| Crystal | Symmetry | System | Functional | Remark | Result |
|---|---|---|---|---|---|
| InGaO3 II | - | - | r2SCAN+rVV10 | - | net spin moment 0.00 μB/atom |
| AgTe3 (silver telluride) | Im-3m, #229 | - | r2SCAN | - | ΔE_f -0.01 eV per atom |
| natisite-type Na2TiGeO5 | - | - | r2SCAN | - | net spin moment 0.00 μB/atom |
| K2CuScCl6 | R3 | - | rev-vdW-DF2 | - | net spin moment 0.00 μB/atom |
| BaSi2 (barium disilicide) | P6/mmm, #191 | (11-21) slab | PBE | - | work function Φ 3.23 eV |
| AlN–GaN alloy (4% GaN) doped with Mg to 10^16.1 cm⁻³, grown at 1100 °C, anion share 1 and a hydrogen partial pressure of 10^0 bar, with a post-growth anneal at 600 °C | - | - | HSE (33% exact exchange) | hydrogen from H2 or its compound with the anion, whichever gives it the lower chemical potential | acceptor ionization energy E_A 0.891 eV |
| K2PdO2 (potassium palladium oxide) | Immm, #71 | - | r2SCAN | - | net spin moment 0.00 μB/atom |
| Cd2OCl2 (10-13) | P-3m1, #164 | - | r2SCAN+rVV10 | - | surface energy per unit area 0.29 J/m^2 |